Relaxed structures from a DFT study of these cases:
- a layer of atomic O on the Al-terminated RuAl(100) surface; 5.6 O atoms/nm²
- subsurface interstitial O under the Al-terminated RuAl(100) surface
- inward diffusion of O at the Al-terminated RuAl(100) surface
- outward diffusion of O at the Al-terminated RuAl(100) surface
- the transition state for diffusion of O into the Al-terminated RuAl(100) surface

They can include metastable forms, forms that only their symmetry keeps from distorting, and reference structures, such as a clean host or a free molecule. Many lattices were held, and may come from another functional. Learned potentials proposed many of the starting structures, and made any amorphous part.

A slab (40 Al, 4 O and 32 Ru atoms), relaxed in rev-vdW-DF2 with the first 24 atoms held:
76
Lattice="8.4615 0 0 0 8.4615 0 0 0 25.5" pbc="T T F"
Al 0 0 5.5
Al 4.231 0 5.5
Al 2.115 2.115 5.5
Al 6.346 2.115 5.5
Al 0 4.231 5.5
Al 4.231 4.231 5.5
Al 2.115 6.346 5.5
Al 6.346 6.346 5.5
Ru 2.115 0 6.996
Ru 6.346 0 6.996
Ru 0 2.115 6.996
Ru 4.231 2.115 6.996
Ru 2.115 4.231 6.996
Ru 6.346 4.231 6.996
Ru 0 6.346 6.996
Ru 4.231 6.346 6.996
Al 0 0 8.492
Al 4.231 0 8.492
Al 2.115 2.115 8.492
Al 6.346 2.115 8.492
Al 0 4.231 8.492
Al 4.231 4.231 8.492
Al 2.115 6.346 8.492
Al 6.346 6.346 8.492
Ru 6.347 0 9.994
Ru 4.232 2.117 9.989
Ru 8.458 2.115 9.984
Ru 2.114 4.231 9.991
Ru 6.343 4.23 9.986
Ru 0.003 6.347 9.989
Ru 4.233 6.348 9.99
Ru 2.119 8.46 9.986
Al 0.013 0.005 11.474
Al 2.11 2.105 11.472
Al 6.344 2.116 11.477
Al 4.232 4.239 11.476
Al 8.45 4.231 11.473
Al 2.129 6.35 11.477
Al 6.347 6.34 11.476
Al 4.236 8.458 11.477
Ru 4.221 2.115 12.956
Ru 8.458 2.121 12.959
Ru 2.111 4.228 12.959
Ru 6.332 4.225 12.978
Ru 0.01 6.35 12.957
Ru 4.247 6.352 12.984
Ru 2.134 8.454 12.983
Ru 6.363 8.456 12.969
Al 0.036 0.017 14.445
Al 2.081 2.095 14.439
Al 6.319 2.115 14.441
Al 4.208 4.252 14.445
Al 8.429 4.251 14.435
Al 4.253 0.007 14.458
Al 2.14 6.343 14.451
Al 6.372 6.333 14.452
Ru 2.045 4.189 15.931
Ru 6.291 4.209 15.939
Ru 6.405 8.437 15.91
Ru 4.168 2.166 15.962
Ru 8.386 2.153 15.988
Ru 0.065 6.392 15.986
Ru 4.289 6.378 16
Ru 2.184 8.438 15.967
Al 0.095 0.055 17.372
Al 4.352 0.115 17.377
Al 6.279 2.017 17.406
Al 2.037 2.073 17.368
Al 4.129 4.242 17.361
Al 8.367 4.266 17.379
Al 2.145 6.256 17.358
Al 6.464 6.292 17.355
O 1.592 0.56 18.296
O 6.873 4.798 18.306
O 3.578 5.686 18.31
O 5.586 0.764 18.507

A slab (40 Al, 4 O and 32 Ru atoms), relaxed in rev-vdW-DF2 with the first 24 atoms held:
76
Lattice="8.4615 0 0 0 8.4615 0 0 0 25.5" pbc="T T F"
Al 0 0 5.5
Al 4.231 0 5.5
Al 2.115 2.115 5.5
Al 6.346 2.115 5.5
Al 0 4.231 5.5
Al 4.231 4.231 5.5
Al 2.115 6.346 5.5
Al 6.346 6.346 5.5
Ru 2.115 0 6.996
Ru 6.346 0 6.996
Ru 0 2.115 6.996
Ru 4.231 2.115 6.996
Ru 2.115 4.231 6.996
Ru 6.346 4.231 6.996
Ru 0 6.346 6.996
Ru 4.231 6.346 6.996
Al 0 0 8.492
Al 4.231 0 8.492
Al 2.115 2.115 8.492
Al 6.346 2.115 8.492
Al 0 4.231 8.492
Al 4.231 4.231 8.492
Al 2.115 6.346 8.492
Al 6.346 6.346 8.492
Ru 2.112 0.001 9.988
Ru 6.343 0.001 9.987
Ru 4.228 2.115 9.987
Ru 8.459 2.115 9.988
Ru 2.118 4.232 9.988
Ru 6.349 4.232 9.987
Ru 0.003 6.346 9.988
Ru 4.234 6.346 9.988
Al 2.105 2.119 11.472
Al 6.335 2.121 11.471
Al 0.011 4.228 11.472
Al 4.242 4.226 11.471
Al 2.125 6.351 11.472
Al 6.358 6.35 11.472
Al 4.219 8.458 11.472
Al 8.452 8.457 11.471
Ru 2.097 0.008 12.96
Ru 6.328 0.009 12.957
Ru 4.212 2.108 12.959
Ru 8.443 2.109 12.957
Ru 2.134 4.239 12.958
Ru 6.365 4.239 12.959
Ru 0.019 6.339 12.961
Ru 4.249 6.338 12.957
Al 2.065 2.136 14.444
Al 6.298 2.137 14.442
Al 0.05 4.211 14.444
Al 4.279 4.209 14.443
Al 2.166 6.365 14.445
Al 6.394 6.37 14.443
Al 4.183 8.437 14.442
Al 8.412 8.442 14.444
Ru 2.016 0.051 15.952
Ru 6.244 0.056 15.957
Ru 4.128 2.06 15.955
Ru 8.361 2.063 15.955
Ru 2.216 4.283 15.955
Ru 6.449 4.285 15.954
Ru 0.1 6.295 15.952
Ru 4.334 6.289 15.958
Al 1.992 2.202 17.419
Al 6.221 2.198 17.42
Al 0.124 4.14 17.42
Al 4.357 4.144 17.421
Al 2.244 6.43 17.418
Al 6.465 6.434 17.419
Al 4.112 8.374 17.419
Al 8.335 8.382 17.416
O 1.073 3.185 18.588
O 5.295 3.175 18.587
O 7.478 7.335 18.578
O 3.114 7.462 18.582

A slab (40 Al, 4 O and 32 Ru atoms), relaxed in rev-vdW-DF2 with the first 24 atoms held:
76
Lattice="8.4615 0 0 0 8.4615 0 0 0 25.5" pbc="T T F"
Al 0 0 5.5
Al 4.231 0 5.5
Al 2.115 2.115 5.5
Al 6.346 2.115 5.5
Al 0 4.231 5.5
Al 4.231 4.231 5.5
Al 2.115 6.346 5.5
Al 6.346 6.346 5.5
Ru 2.115 0 6.996
Ru 6.346 0 6.996
Ru 0 2.115 6.996
Ru 4.231 2.115 6.996
Ru 2.115 4.231 6.996
Ru 6.346 4.231 6.996
Ru 0 6.346 6.996
Ru 4.231 6.346 6.996
Al 0 0 8.492
Al 4.231 0 8.492
Al 2.115 2.115 8.492
Al 6.346 2.115 8.492
Al 0 4.231 8.492
Al 4.231 4.231 8.492
Al 2.115 6.346 8.492
Al 6.346 6.346 8.492
Ru 6.345 0.002 9.992
Ru 0 2.114 9.988
Ru 4.231 2.117 9.988
Ru 2.114 4.229 9.992
Ru 6.345 4.233 9.99
Ru 0.001 6.345 9.988
Ru 4.231 6.347 9.988
Ru 2.114 8.459 9.99
Al 4.226 0.006 11.478
Al 2.115 2.108 11.477
Al 6.346 2.123 11.477
Al 4.227 4.237 11.478
Al 8.457 4.224 11.478
Al 2.116 6.34 11.478
Al 6.346 6.352 11.478
Al 8.458 8.456 11.478
Ru 6.338 0.015 12.979
Ru 4.23 2.125 12.962
Ru 8.461 2.105 12.963
Ru 2.107 4.216 12.979
Ru 6.338 4.245 12.978
Ru -0.001 6.335 12.963
Ru 4.23 6.357 12.963
Ru 2.108 8.447 12.979
Al 8.455 8.43 14.45
Al 4.224 0.03 14.451
Al 2.131 2.09 14.452
Al 6.361 2.14 14.452
Al 8.454 4.201 14.452
Al 4.224 4.259 14.45
Al 2.131 6.32 14.451
Al 6.363 6.37 14.451
Ru 6.325 0.053 15.912
Ru 2.095 4.176 15.915
Ru 6.324 4.284 15.916
Ru 2.094 8.407 15.914
Ru 0.041 2.051 16.005
Ru 4.273 2.177 16.007
Ru 0.043 6.285 16.008
Ru 4.273 6.408 16.004
Al 4.141 0.062 17.398
Al 2.155 1.999 17.399
Al 6.385 2.227 17.401
Al 8.374 4.168 17.396
Al 4.143 4.295 17.398
Al 2.155 6.231 17.4
Al 6.386 6.46 17.397
Al 8.372 8.394 17.397
O 2.675 0.543 18.364
O 6.911 3.68 18.365
O 2.679 4.779 18.366
O 6.889 7.931 18.352

A slab (40 Al, 4 O and 32 Ru atoms), relaxed in rev-vdW-DF2 with the first 24 atoms held:
76
Lattice="8.4615 0 0 0 8.4615 0 0 0 25.5" pbc="T T F"
Al 0 0 5.5
Al 4.231 0 5.5
Al 2.115 2.115 5.5
Al 6.346 2.115 5.5
Al 0 4.231 5.5
Al 4.231 4.231 5.5
Al 2.115 6.346 5.5
Al 6.346 6.346 5.5
Ru 2.115 0 6.996
Ru 6.346 0 6.996
Ru 0 2.115 6.996
Ru 4.231 2.115 6.996
Ru 2.115 4.231 6.996
Ru 6.346 4.231 6.996
Ru 0 6.346 6.996
Ru 4.231 6.346 6.996
Al 0 0 8.492
Al 4.231 0 8.492
Al 2.115 2.115 8.492
Al 6.346 2.115 8.492
Al 0 4.231 8.492
Al 4.231 4.231 8.492
Al 2.115 6.346 8.492
Al 6.346 6.346 8.492
Ru 6.346 0.002 9.988
Ru 0.001 2.113 9.989
Ru 4.231 2.117 9.991
Ru 2.117 4.228 9.985
Ru 6.346 4.232 9.989
Ru 0.001 6.346 9.989
Ru 4.229 6.348 9.989
Ru 2.116 8.461 9.991
Al 0.007 0.001 11.48
Al 4.227 0.002 11.477
Al 2.115 2.103 11.479
Al 6.352 2.117 11.476
Al -0.001 4.219 11.472
Al 4.231 4.236 11.477
Al 2.118 6.348 11.476
Al 6.34 6.347 11.474
Ru 6.354 0 12.967
Ru 0.007 2.107 12.985
Ru 4.234 2.115 12.968
Ru 2.107 4.229 12.953
Ru 6.351 4.235 12.96
Ru 8.45 6.334 12.97
Ru 4.236 6.36 12.978
Ru 2.113 8.443 12.987
Al 2.119 2.104 14.443
Al 6.366 2.095 14.44
Al 4.205 4.256 14.419
Al 4.264 0.021 14.46
Al 0.015 4.236 14.457
Al 2.089 6.311 14.452
Al 6.357 6.401 14.458
Al 8.438 8.437 14.461
Ru 4.275 2.185 15.873
Ru 6.325 4.249 15.875
Ru 4.21 6.358 15.917
Ru 2.129 8.419 15.905
Ru 8.459 2.101 15.954
Ru 2.123 4.159 15.992
Ru 6.298 0.09 16.146
Ru 0.032 6.307 16.089
Al 6.338 6.344 17.223
Al 8.455 8.443 17.239
Al 2.197 2.076 17.335
Al 4.188 0.064 17.396
Al 8.458 4.187 17.384
Al 2.143 6.249 17.387
Al 6.333 2.232 17.607
Al 4.152 4.333 17.558
O 2.707 0.61 18.274
O 4.797 2.846 18.296
O 7.861 2.817 18.362
O 3.598 5.876 18.377

A slab (40 Al, 4 O and 32 Ru atoms), relaxed in rev-vdW-DF2 with the first 24 atoms held:
76
Lattice="8.4615 0 0 0 8.4615 0 0 0 25.5" pbc="T T F"
Al 0 0 5.5
Al 4.231 0 5.5
Al 2.115 2.115 5.5
Al 6.346 2.115 5.5
Al 0 4.231 5.5
Al 4.231 4.231 5.5
Al 2.115 6.346 5.5
Al 6.346 6.346 5.5
Ru 2.115 0 6.996
Ru 6.346 0 6.996
Ru 0 2.115 6.996
Ru 4.231 2.115 6.996
Ru 2.115 4.231 6.996
Ru 6.346 4.231 6.996
Ru 0 6.346 6.996
Ru 4.231 6.346 6.996
Al 0 0 8.492
Al 4.231 0 8.492
Al 2.115 2.115 8.492
Al 6.346 2.115 8.492
Al 0 4.231 8.492
Al 4.231 4.231 8.492
Al 2.115 6.346 8.492
Al 6.346 6.346 8.492
Ru 6.345 0.003 9.987
Ru 0.002 2.118 9.988
Ru 4.232 2.115 9.989
Ru 2.114 4.229 9.991
Ru 6.345 4.233 9.991
Ru 4.23 6.347 9.994
Ru 8.46 6.342 9.986
Ru 2.119 8.457 9.986
Al 4.233 0.002 11.476
Al 2.118 2.113 11.475
Al 6.347 2.128 11.477
Al 4.228 4.233 11.476
Al 8.456 4.226 11.48
Al 2.114 6.336 11.476
Al 6.339 6.347 11.475
Al 0.003 8.46 11.467
Ru 6.357 0.006 12.956
Ru 4.24 2.128 12.967
Ru 8.46 2.104 12.964
Ru 2.107 4.216 12.977
Ru 6.34 4.247 12.987
Ru 4.223 6.343 12.975
Ru 8.456 6.345 12.963
Ru 2.114 8.455 12.959
Al 4.249 0.052 14.414
Al 2.144 2.088 14.446
Al 2.059 6.315 14.439
Al 0.014 8.425 14.447
Al 6.347 2.143 14.453
Al 4.218 4.21 14.456
Al 8.454 4.238 14.454
Al 6.386 6.37 14.461
Ru 4.212 6.406 15.823
Ru 6.331 0.068 15.949
Ru 0.055 2.101 15.936
Ru 2.089 4.185 15.935
Ru 4.258 2.115 15.997
Ru 6.313 4.281 15.974
Ru 2.18 8.372 15.964
Ru 8.443 6.284 16.121
Al 0.013 8.459 17.212
Al 2.139 2.007 17.345
Al 4.184 4.312 17.292
Al 6.442 2.148 17.36
Al 8.384 4.162 17.417
Al 2.133 6.277 17.382
Al 6.28 6.467 17.384
Al 4.262 8.454 17.619
O 3.574 1.518 18.326
O 2.78 4.845 18.281
O 6.969 3.551 18.368
O 5.042 7.106 18.492

A slab (40 Al, 4 O and 32 Ru atoms), relaxed in rev-vdW-DF2 with the first 24 atoms held:
76
Lattice="8.4615 0 0 0 8.4615 0 0 0 25.5" pbc="T T F"
Al 0 0 5.5
Al 4.231 0 5.5
Al 2.115 2.115 5.5
Al 6.346 2.115 5.5
Al 0 4.231 5.5
Al 4.231 4.231 5.5
Al 2.115 6.346 5.5
Al 6.346 6.346 5.5
Ru 2.115 0 6.996
Ru 6.346 0 6.996
Ru 0 2.115 6.996
Ru 4.231 2.115 6.996
Ru 2.115 4.231 6.996
Ru 6.346 4.231 6.996
Ru 0 6.346 6.996
Ru 4.231 6.346 6.996
Al 0 0 8.492
Al 4.231 0 8.492
Al 2.115 2.115 8.492
Al 6.346 2.115 8.492
Al 0 4.231 8.492
Al 4.231 4.231 8.492
Al 2.115 6.346 8.492
Al 6.346 6.346 8.492
Ru 2.115 -0.001 9.993
Ru 6.346 0.001 9.987
Ru 0.001 2.114 9.991
Ru 4.233 2.115 9.99
Ru 2.115 4.23 9.985
Ru 6.346 4.231 9.989
Ru 0.001 6.345 9.99
Ru 4.228 6.347 9.987
Al 4.223 0.005 11.478
Al 2.121 2.107 11.48
Al 6.348 2.116 11.476
Al 4.23 4.224 11.474
Al 8.46 4.226 11.477
Al 2.107 6.35 11.478
Al 6.35 6.344 11.474
Al 0.005 8.452 11.48
Ru 0.009 2.102 12.973
Ru 4.233 2.113 12.981
Ru 2.116 4.233 12.957
Ru 6.342 4.228 12.958
Ru 4.233 6.345 12.965
Ru 8.451 6.333 12.982
Ru 2.114 8.451 12.987
Ru 6.344 8.459 12.959
Al 6.392 2.091 14.442
Al 0.032 4.203 14.449
Al 4.191 4.276 14.448
Al 8.418 0 14.461
Al 2.106 2.154 14.453
Al 2.129 6.31 14.453
Al 6.32 6.4 14.453
Al 4.279 8.439 14.461
Ru 4.283 2.14 15.837
Ru 2.117 8.454 15.834
Ru 6.345 4.244 15.854
Ru 8.456 6.319 15.908
Ru 0.012 2.073 15.988
Ru 6.34 0.085 16.147
Ru 2.104 4.224 16.091
Ru 4.175 6.367 16.09
Al 6.323 6.342 17.219
Al 2.194 2.1 17.324
Al 4.182 0.055 17.383
Al 4.251 4.212 17.365
Al 8.435 4.186 17.358
Al 2.069 6.351 17.413
Al 0.028 8.38 17.385
Al 6.348 2.206 17.609
O 2.739 0.675 18.252
O 4.84 2.84 18.33
O 7.899 2.779 18.333
O 0.67 6.994 18.332

A slab (40 Al, 4 O and 32 Ru atoms), relaxed in rev-vdW-DF2 with the first 24 atoms held:
76
Lattice="8.4615 0 0 0 8.4615 0 0 0 25.5" pbc="T T F"
Al 0 0 5.5
Al 4.231 0 5.5
Al 2.115 2.115 5.5
Al 6.346 2.115 5.5
Al 0 4.231 5.5
Al 4.231 4.231 5.5
Al 2.115 6.346 5.5
Al 6.346 6.346 5.5
Ru 2.115 0 6.996
Ru 6.346 0 6.996
Ru 0 2.115 6.996
Ru 4.231 2.115 6.996
Ru 2.115 4.231 6.996
Ru 6.346 4.231 6.996
Ru 0 6.346 6.996
Ru 4.231 6.346 6.996
Al 0 0 8.492
Al 4.231 0 8.492
Al 2.115 2.115 8.492
Al 6.346 2.115 8.492
Al 0 4.231 8.492
Al 4.231 4.231 8.492
Al 2.115 6.346 8.492
Al 6.346 6.346 8.492
Ru 2.115 0 9.991
Ru 6.345 0 9.988
Ru 0 2.116 9.991
Ru 4.231 2.117 9.99
Ru 2.116 4.229 9.987
Ru 6.346 4.23 9.993
Ru 0.001 6.346 9.991
Ru 4.229 6.346 9.991
Al 0.001 0 11.478
Al 4.227 0.003 11.477
Al 2.117 2.109 11.477
Al 6.347 2.112 11.477
Al 0.002 4.229 11.477
Al 4.23 4.231 11.479
Al 2.113 6.345 11.476
Al 6.345 6.343 11.475
Ru 0.001 2.107 12.972
Ru 4.233 2.11 12.972
Ru 2.116 4.235 12.96
Ru 6.347 4.231 12.966
Ru 8.446 6.347 12.98
Ru 4.238 6.358 12.977
Ru 2.111 8.444 12.978
Ru 6.344 8.452 12.98
Al 2.111 2.105 14.421
Al 6.37 2.082 14.437
Al 8.46 4.241 14.439
Al 4.244 4.271 14.436
Al 2.108 6.333 14.443
Al 6.343 6.376 14.478
Al 4.26 8.449 14.476
Al 8.429 8.45 14.464
Ru 2.121 4.19 15.825
Ru 2.118 0.008 15.872
Ru 4.251 2.165 15.876
Ru 6.36 4.198 15.866
Ru 0.019 2.15 15.98
Ru 6.302 0.076 16.121
Ru 0.009 6.251 16.148
Ru 4.212 6.304 16.135
Al 8.45 8.453 17.209
Al 6.333 6.329 17.274
Al 2.117 6.407 17.265
Al 4.182 0.037 17.401
Al 2.199 2.037 17.448
Al 3.993 4.236 17.513
Al 6.343 2.17 17.567
Al 0.289 4.206 17.58
O 4.822 2.842 18.221
O 2.123 3.752 18.164
O 7.82 2.878 18.292
O 2.755 0.581 18.354

A slab (40 Al, 4 O and 32 Ru atoms), relaxed in rev-vdW-DF2 with the first 24 atoms held:
76
Lattice="8.4615 0 0 0 8.4615 0 0 0 25.5" pbc="T T F"
Al 0 0 5.5
Al 4.231 0 5.5
Al 2.115 2.115 5.5
Al 6.346 2.115 5.5
Al 0 4.231 5.5
Al 4.231 4.231 5.5
Al 2.115 6.346 5.5
Al 6.346 6.346 5.5
Ru 2.115 0 6.996
Ru 6.346 0 6.996
Ru 0 2.115 6.996
Ru 4.231 2.115 6.996
Ru 2.115 4.231 6.996
Ru 6.346 4.231 6.996
Ru 0 6.346 6.996
Ru 4.231 6.346 6.996
Al 0 0 8.492
Al 4.231 0 8.492
Al 2.115 2.115 8.492
Al 6.346 2.115 8.492
Al 0 4.231 8.492
Al 4.231 4.231 8.492
Al 2.115 6.346 8.492
Al 6.346 6.346 8.492
Ru 2.113 0 9.991
Ru 6.345 0 9.988
Ru 0 2.115 9.987
Ru 4.23 2.117 9.995
Ru 2.118 4.228 9.989
Ru 6.347 4.231 9.99
Ru 0 6.346 9.99
Ru 4.232 6.348 9.987
Al -0.001 0 11.476
Al 4.222 0.002 11.474
Al 2.109 2.109 11.477
Al 6.347 2.121 11.474
Al 0.002 4.231 11.476
Al 4.238 4.239 11.478
Al 2.117 6.344 11.474
Al 6.347 6.341 11.475
Ru 4.234 2.118 12.961
Ru 8.446 2.107 12.964
Ru 2.117 4.238 12.962
Ru 6.36 4.239 12.982
Ru 4.236 6.361 12.974
Ru 8.46 6.354 12.979
Ru 2.109 8.443 12.98
Ru 6.335 8.456 12.971
Al 2.078 2.107 14.388
Al 6.366 2.087 14.445
Al 4.24 4.285 14.417
Al 0.04 4.244 14.451
Al 2.114 6.328 14.469
Al 6.353 6.372 14.467
Al 4.243 8.432 14.465
Al 8.433 8.447 14.455
Ru 4.183 2.156 15.822
Ru 2.112 0.048 15.931
Ru 0.028 2.123 15.923
Ru 2.195 4.136 15.919
Ru 6.359 4.206 15.884
Ru 6.295 0.057 16.102
Ru 0.01 6.295 16.102
Ru 4.23 6.326 16.097
Al 8.44 8.45 17.217
Al 2.136 6.307 17.256
Al 6.341 6.362 17.268
Al 4.162 0.056 17.403
Al 6.335 2.143 17.369
Al 0.011 4.192 17.359
Al 4.375 4.237 17.553
Al 2.038 2.203 17.861
O 2.818 3.766 18.244
O 0.31 2.657 18.275
O 5.858 3.565 18.339
O 2.919 0.78 18.453

A slab (40 Al, 4 O and 32 Ru atoms), relaxed in rev-vdW-DF2 with the first 24 atoms held:
76
Lattice="8.4615 0 0 0 8.4615 0 0 0 25.5" pbc="T T F"
Al 0 0 5.5
Al 4.231 0 5.5
Al 2.115 2.115 5.5
Al 6.346 2.115 5.5
Al 0 4.231 5.5
Al 4.231 4.231 5.5
Al 2.115 6.346 5.5
Al 6.346 6.346 5.5
Ru 2.115 0 6.996
Ru 6.346 0 6.996
Ru 0 2.115 6.996
Ru 4.231 2.115 6.996
Ru 2.115 4.231 6.996
Ru 6.346 4.231 6.996
Ru 0 6.346 6.996
Ru 4.231 6.346 6.996
Al 0 0 8.492
Al 4.231 0 8.492
Al 2.115 2.115 8.492
Al 6.346 2.115 8.492
Al 0 4.231 8.492
Al 4.231 4.231 8.492
Al 2.115 6.346 8.492
Al 6.346 6.346 8.492
Ru 2.116 0 9.991
Ru 6.344 0.001 9.99
Ru 4.229 2.116 9.988
Ru 8.461 2.116 9.994
Ru 2.115 4.229 9.991
Ru 6.347 4.23 9.988
Ru 0 6.347 9.989
Ru 4.23 6.346 9.987
Al 4.225 0.003 11.475
Al 2.118 2.11 11.476
Al 6.338 2.122 11.475
Al 4.235 4.233 11.476
Al 8.458 4.238 11.476
Al 2.114 6.345 11.476
Al 6.344 6.34 11.474
Al 0.003 8.461 11.473
Ru 4.232 2.11 12.968
Ru 8.455 2.112 12.955
Ru 2.12 4.237 12.962
Ru 6.343 4.239 12.98
Ru 4.233 6.362 12.973
Ru 8.453 6.358 12.978
Ru 2.107 8.445 12.981
Ru 6.349 8.455 12.973
Al 2.098 2.105 14.403
Al 6.355 2.084 14.433
Al 0.02 4.263 14.414
Al 4.223 4.269 14.431
Al 2.101 6.323 14.462
Al 6.349 6.369 14.469
Al 8.439 8.435 14.465
Al 4.256 8.452 14.455
Ru 4.206 2.134 15.829
Ru 2.118 0.057 15.931
Ru 0.002 2.155 15.878
Ru 2.09 4.126 15.938
Ru 6.393 4.179 15.897
Ru 4.218 6.366 16.036
Ru 0 6.273 16.109
Ru 6.301 0.113 16.16
Al 0.01 0.031 17.219
Al 4.256 4.293 17.238
Al 2.115 6.332 17.233
Al 6.341 6.355 17.246
Al 4.201 8.388 17.422
Al 6.112 2.191 17.578
Al 0.054 4.17 17.605
Al 2.556 2.091 17.848
O 4.332 2.758 18.203
O 1.518 3.435 18.319
O 6.999 3.553 18.297
O 2.859 0.448 18.477

A slab (40 Al, 4 O and 32 Ru atoms), relaxed in rev-vdW-DF2 with the first 24 atoms held:
76
Lattice="8.4615 0 0 0 8.4615 0 0 0 25.5" pbc="T T F"
Al 0 0 5.5
Al 4.231 0 5.5
Al 2.115 2.115 5.5
Al 6.346 2.115 5.5
Al 0 4.231 5.5
Al 4.231 4.231 5.5
Al 2.115 6.346 5.5
Al 6.346 6.346 5.5
Ru 2.115 0 6.996
Ru 6.346 0 6.996
Ru 0 2.115 6.996
Ru 4.231 2.115 6.996
Ru 2.115 4.231 6.996
Ru 6.346 4.231 6.996
Ru 0 6.346 6.996
Ru 4.231 6.346 6.996
Al 0 0 8.492
Al 4.231 0 8.492
Al 2.115 2.115 8.492
Al 6.346 2.115 8.492
Al 0 4.231 8.492
Al 4.231 4.231 8.492
Al 2.115 6.346 8.492
Al 6.346 6.346 8.492
Ru 2.115 0 9.99
Ru 4.231 2.115 9.99
Ru 8.461 2.114 9.988
Ru 2.115 4.23 9.988
Ru 6.346 4.231 9.99
Ru 0 6.346 9.99
Ru 4.23 6.345 9.988
Ru 6.345 8.461 9.988
Al 4.22 0.003 11.479
Al 2.119 2.105 11.479
Al 6.335 2.119 11.479
Al 4.234 4.22 11.479
Al 8.451 4.234 11.479
Al 2.105 6.35 11.479
Al 6.349 6.336 11.479
Al 0.003 8.451 11.479
Ru 4.221 2.105 12.984
Ru 8.458 2.112 12.961
Ru 2.112 4.227 12.961
Ru 6.336 4.221 12.983
Ru 4.227 6.343 12.961
Ru 8.451 6.336 12.983
Ru 2.105 8.451 12.983
Ru 6.342 8.458 12.961
Al 8.426 0.037 14.458
Al 6.383 2.08 14.459
Al 2.079 2.152 14.459
Al 0.037 4.195 14.459
Al 4.195 4.268 14.459
Al 2.152 6.31 14.459
Al 6.31 6.383 14.459
Al 4.268 8.426 14.459
Ru 2.121 0.006 15.837
Ru 4.237 2.121 15.837
Ru 6.352 4.237 15.837
Ru 0.006 6.352 15.837
Ru 8.451 2.105 16.104
Ru 2.105 4.22 16.104
Ru 4.22 6.336 16.104
Ru 6.336 8.451 16.104
Al 4.197 0.019 17.376
Al 2.134 2.082 17.376
Al 6.313 2.134 17.376
Al 4.25 4.197 17.376
Al 8.428 4.249 17.376
Al 6.365 6.312 17.376
Al 2.082 6.365 17.376
Al 0.019 8.428 17.376
O 2.771 0.656 18.249
O 4.887 2.772 18.249
O 7.002 4.886 18.249
O 0.656 7.002 18.249

A slab (40 Al, 4 O and 32 Ru atoms), relaxed in rev-vdW-DF2 with the first 24 atoms held:
76
Lattice="8.4615 0 0 0 8.4615 0 0 0 25.5" pbc="T T F"
Al 0 0 5.5
Al 4.231 0 5.5
Al 2.115 2.115 5.5
Al 6.346 2.115 5.5
Al 0 4.231 5.5
Al 4.231 4.231 5.5
Al 2.115 6.346 5.5
Al 6.346 6.346 5.5
Ru 2.115 0 6.996
Ru 6.346 0 6.996
Ru 0 2.115 6.996
Ru 4.231 2.115 6.996
Ru 2.115 4.231 6.996
Ru 6.346 4.231 6.996
Ru 0 6.346 6.996
Ru 4.231 6.346 6.996
Al 0 0 8.492
Al 4.231 0 8.492
Al 2.115 2.115 8.492
Al 6.346 2.115 8.492
Al 0 4.231 8.492
Al 4.231 4.231 8.492
Al 2.115 6.346 8.492
Al 6.346 6.346 8.492
Ru 2.118 0 9.991
Ru 6.346 -0.001 9.989
Ru 0.001 2.116 9.989
Ru 4.231 2.118 9.985
Ru 2.115 4.231 9.986
Ru 6.344 4.231 9.985
Ru -0.001 6.344 9.991
Ru 4.23 6.347 9.987
Al 4.229 0.007 11.463
Al 2.118 2.113 11.476
Al 6.344 2.117 11.475
Al 4.23 4.231 11.47
Al 8.455 4.232 11.463
Al 6.348 6.343 11.477
Al 2.11 6.351 11.478
Al 0.005 8.457 11.454
Ru 2.15 0.002 12.977
Ru 0.001 2.149 12.984
Ru 4.231 2.124 12.963
Ru 2.112 4.232 12.966
Ru 6.337 4.23 12.964
Ru 4.229 6.349 12.966
Ru 8.459 6.312 12.978
Ru 6.313 8.461 12.984
Al 8.447 0.014 14.16
Al 6.367 2.094 14.449
Al 2.107 2.175 14.466
Al 0.029 4.195 14.493
Al 4.181 4.28 14.482
Al 2.172 6.289 14.472
Al 6.286 6.355 14.466
Al 4.267 8.433 14.493
Ru 2.139 0.015 15.887
Ru 4.236 2.108 15.883
Ru 6.353 4.225 15.881
Ru 8.446 6.322 15.888
O 0.039 8.422 15.988
Ru 0.051 2.105 16.232
Ru 2.03 4.246 16.181
Ru 4.215 6.43 16.181
Ru 6.356 8.409 16.232
Al 4.24 4.22 17.234
Al 6.267 2.194 17.285
Al 4.14 0.109 17.52
Al 2.257 2.118 17.536
Al 8.353 4.319 17.52
Al 6.342 6.204 17.537
Al 2.092 6.37 17.489
Al 8.325 0.137 17.898
O 1.026 7.419 18.432
O 3.199 1.106 18.648
O 7.339 5.243 18.647
